Calculated properties

r²SCAN gives Sn2B2O5 (space group P1) a largest Pockels coefficient of 2.02 pm/V, a largest n3r of 18.4 pm/V and a largest n3r over the permittivity along the field of 1.30 pm/V.